DFT-PBEsol gives B4 Co2 Mn1 [Immm, orthorhombic] (spins parallel) a maximum site-projected spin moment of 1.394 μ_B, a DOS near EF (about ±0.4 eV) of 0.459 states/eV per atom and a spin polarization P close to the Fermi level of 22.74 %.